formula & case & functional & remark & result \\
\hline
chlorine-passivated Si0.5Ge0.5(100)-2×1 surface with a single Cl bonded to every dimer atom & etch step (*Ge)(*Si)(*SiCl)GeCl + Cl2(g) → (*Si)(*SiCl)GeCl2 + *GeCl (Cl2 breaking the Ge-Ge back bond), at the Ge that starts bonded to Cl at 2.16, Si at 2.40, Si at 2.47 and Ge at 2.44 Å, whose 2.44 Å bond breaks, 1.22 nm² cell & rev-vdW-DF2//r2SCAN+rVV10 & not checked against measurements; one random arrangement of the alloy & adsorption energy before reaction (negative if bound) -0.19 eV; reaction energy (from the separated reactants to the product) -1.34 eV \\
a-InGaZnO4 & O atom (bonded to 1 In, 1 Ga and 2 Zn; 3.97 Å from the defect) at an O vacancy holding two H (charge 0; as two H on metals; the missing O was bonded to 2 In and 1 Zn; nearest metals In at 2.0 Å, In at 2.4 Å, Zn at 3.2 Å, Ga at 3.3 Å and Ga at 3.6 Å) & HSE06 on r2SCAN geometries & such values missed their lab check; a learned potential made the glass & quadrupole coupling C_Q of ¹⁷O 3.11 MHz \\